Relaxed structures from a DFT study of Si on B's site next to a vacancy of B in BAs (F-43m)

They can include metastable forms and reference structures, such as a clean host or a free molecule. Learned potentials proposed many of the starting structures, and made any amorphous part.

A periodic cell (As128B126Si, charge -2), relaxed in r2SCAN:
255
Lattice="-9.5691 9.5691 9.5691 9.5691 -9.5691 9.5691 9.5691 9.5691 -9.5691" pbc="T T T"
B 9.56 9.559 -9.56
As 8.366 8.374 -8.367
B 9.565 7.176 -7.173
B 7.172 9.566 -7.172
As 8.373 5.981 -5.976
As 5.979 8.372 -5.979
As 8.37 10.764 -5.982
As 5.978 13.159 -5.978
B 4.781 4.78 -4.781
B 9.579 4.802 -4.771
B 7.174 7.176 -4.781
B 4.787 9.569 -4.787
B 9.564 9.568 -4.787
B 7.175 11.961 -4.786
B 4.78 14.352 -4.78
As 8.381 3.62 -3.568
As 13.16 3.59 -3.584
As 5.98 5.978 -3.586
As 10.773 5.992 -3.584
As 3.595 8.371 -3.596
As 8.37 8.373 -3.587
As 5.978 10.765 -3.59
As 3.584 13.158 -3.584
B 9.569 2.399 -2.379
B 2.402 4.774 -2.402
B 7.178 4.797 -2.374
B 11.964 4.788 -2.387
B 4.787 7.176 -2.392
B 9.569 7.181 -2.387
B 2.407 9.568 -2.407
B 7.171 9.571 -2.395
B 4.783 11.961 -2.39
B 2.387 14.356 -2.388
As 8.375 1.191 -1.189
As 13.163 1.196 -1.188
As 1.204 3.577 -1.204
As 5.974 3.587 -1.194
As 10.767 3.592 -1.189
As 15.55 3.581 -1.2
As 3.594 5.973 -1.199
As 8.372 5.988 -1.186
As 1.222 8.369 -1.222
As 5.981 8.373 -1.195
As 3.59 10.764 -1.196
As 8.365 10.764 -1.2
As 1.194 13.158 -1.195
As 5.977 13.152 -1.186
B 9.576 0.01 0.01
B 14.356 -0.001 0.004
B 2.403 2.38 -0.009
B 7.179 2.395 0
B 11.964 2.393 0.006
B 16.748 2.387 -0.003
B 0.006 4.772 -0.006
B 4.795 4.788 0.008
B 9.57 4.79 0.008
B 2.401 7.171 -0.004
B 7.178 7.184 0.009
B 0.039 9.57 -0.04
B 4.785 9.569 0.002
B 2.392 11.961 0.002
B 7.173 11.959 0.003
B 4.775 14.345 0.01
B -0.004 14.353 0.004
B 2.387 16.744 0
As -1.091 8.281 1.091
As 8.369 -1.192 1.193
As 13.156 -1.196 1.198
As 1.197 1.192 1.191
As 5.98 1.194 1.191
As 10.769 1.195 1.204
As 15.551 1.195 1.199
As -1.195 3.584 1.195
As 3.596 3.579 1.191
As 8.371 3.588 1.198
As 13.157 3.588 1.199
As 1.218 5.956 1.194
As 5.981 5.985 1.202
As 10.765 5.984 1.204
As 3.591 8.371 1.197
As 8.376 8.377 1.2
As 1.201 10.765 1.198
As 5.981 10.763 1.201
As -1.203 13.163 1.203
As 3.59 13.153 1.204
As 1.196 15.552 1.198
B 4.784 -2.389 2.39
B 9.56 -2.385 2.391
B 14.35 -2.393 2.395
B 2.392 -0.002 2.39
B 7.174 0.001 2.39
B 11.964 0.002 2.398
B 0.002 2.387 2.39
B 4.789 2.387 2.39
B 9.566 2.39 2.396
B 14.354 2.392 2.394
B -2.391 4.78 2.391
B 2.407 4.768 2.392
B 7.179 4.787 2.396
B 11.952 4.774 2.4
B 0.03 7.14 2.395
B 4.787 7.18 2.398
B 9.575 7.186 2.403
B 2.395 9.567 2.395
B 7.179 9.57 2.395
B 0.022 11.984 2.396
B 4.783 11.957 2.398
B -2.403 14.354 2.403
B 2.4 14.362 2.395
Si -2.467 9.486 2.467
As 3.593 -3.582 3.589
As 8.367 -3.584 3.588
As 1.196 -1.195 3.588
As 5.978 -1.194 3.586
As 10.764 -1.197 3.588
As 3.589 1.194 3.586
As 8.368 1.194 3.588
As 13.159 1.196 3.591
As 1.199 3.581 3.588
As 5.98 3.587 3.588
As 10.755 3.583 3.592
As -1.202 5.973 3.597
As 3.59 5.979 3.588
As 8.376 5.982 3.591
As 13.132 5.968 3.597
As 1.198 8.373 3.591
As 5.982 8.375 3.591
As 3.59 10.764 3.593
As -3.596 13.149 3.596
As 1.212 13.178 3.596
As -1.116 10.869 3.706
As -3.827 8.313 3.827
B 4.785 -4.784 4.784
B 2.397 -2.386 4.786
B 7.171 -2.39 4.782
B 11.961 -2.393 4.782
B 4.783 0 4.784
B 9.567 0 4.784
B 2.393 2.387 4.782
B 7.171 2.388 4.786
B 11.959 2.392 4.786
B 0.004 4.777 4.779
B 4.785 4.785 4.784
B 9.559 4.776 4.794
B -2.403 7.146 4.792
B 2.392 7.175 4.786
B 7.179 7.18 4.785
B 11.959 7.177 4.823
B 0.024 9.564 4.823
B 4.785 9.569 4.786
B 2.396 11.962 4.791
B 7.178 11.956 4.78
B -2.401 12 4.865
As -5.949 8.407 5.949
As -3.629 10.719 5.935
As 5.981 -3.59 5.979
As 10.768 -3.597 5.975
As 3.588 -1.193 5.98
As 8.372 -1.199 5.978
As 1.188 1.196 5.975
As 5.976 1.195 5.979
As 10.765 1.195 5.979
As -1.2 3.588 5.981
As 3.584 3.59 5.978
As 8.365 3.584 5.978
As -3.597 5.968 6.006
As 1.19 5.982 5.98
As 5.98 5.987 5.976
As 10.758 5.977 5.977
As -1.219 8.377 5.989
As 3.589 8.376 5.981
As 8.379 8.374 5.981
As 1.212 10.768 6.007
As 5.983 10.763 5.98
As -5.975 13.135 5.974
B 7.177 -4.801 7.162
B 4.783 -2.394 7.177
B 9.573 -2.399 7.168
B 2.378 0 7.167
B 7.174 -0.002 7.174
B -0.006 2.393 7.174
B 4.778 2.393 7.173
B 9.567 2.392 7.177
B -2.4 4.774 7.186
B 2.387 4.788 7.174
B 7.174 4.793 7.169
B -4.824 7.177 7.179
B -0.007 7.183 7.173
B 4.783 7.183 7.172
B 9.569 7.175 7.181
B -7.177 9.532 7.177
B -2.398 9.609 7.179
B 2.402 9.569 7.191
B 7.179 9.567 7.177
B -4.748 11.952 7.168
B 4.787 11.956 7.176
As 3.589 -3.587 8.379
As 8.375 -3.613 8.351
As 1.192 -1.193 8.378
As 5.978 -1.196 8.371
As 3.562 1.199 8.357
As 8.371 1.196 8.368
As 1.189 3.592 8.371
As 5.973 3.609 8.357
As -5.978 5.977 8.38
As -1.204 5.984 8.373
As 3.584 5.992 8.365
As 8.371 5.983 8.373
As -8.378 8.379 8.377
As -3.596 8.378 8.355
As 1.191 8.376 8.377
As 5.981 8.374 8.373
As -5.975 10.757 8.352
B 7.174 -2.429 9.539
B 4.746 -0.005 9.545
B 7.173 2.415 9.547
B 4.79 -4.792 9.565
B 2.395 -2.386 9.576
B -0.011 0.009 9.562
B 2.379 2.399 9.569
B -0.008 4.79 9.568
B 4.771 4.802 9.559
B -2.403 7.186 9.563
B 2.387 7.181 9.569
B 7.173 7.176 9.573
B -4.786 9.568 9.561
As 5.863 1.3 10.684
As 5.972 -3.596 10.77
As 3.58 -1.192 10.788
As 1.189 1.191 10.763
As -1.198 3.588 10.767
As 3.567 3.62 10.758
As -3.591 5.982 10.763
As 1.186 5.988 10.766
As 5.976 5.981 10.766
As -5.981 8.374 10.76
B 4.777 -2.424 11.972
B 2.39 0.04 11.967
B 0 2.395 11.96
B 4.704 2.431 11.97
B -2.397 4.787 11.959
B 2.373 4.797 11.961
As 1.214 -1.191 13.165
As -1.191 1.194 13.158
As 3.634 1.15 13.198
As -3.588 3.587 13.158
As 1.194 3.587 13.164
As 3.586 5.978 13.158
B 2.401 2.383 14.317
B -0.008 4.788 14.343
B 0.008 -0.001 14.355
As 1.217 1.187 15.544
As -1.192 3.579 15.542
B 0.008 2.38 16.735
As -1.192 1.192 17.941
